First-principles data

Calculations on N1 Ti1 (+2% biaxial strain in the (110) plane, other dimensions held) with DFT (PBEsol) yield a density of states within about 0.2 eV of the Fermi level of 0.427 states/eV per atom, a mean Fermi velocity of 6.966 10⁵ m/s, an energy relative to the unstrained cell of 15.74 meV/atom and a mean in-plane stress, positive in tension of 13.22 GPa.